Computed values

At the rev-vdW-DF2 level, Re adatom on free-standing monolayer 2H-WSe₂ (remark: the same atoms are lower as another defect; not checked against measurements) shows a formation enthalpy of the neutral defect relative to hcp Re of 5.85 eV.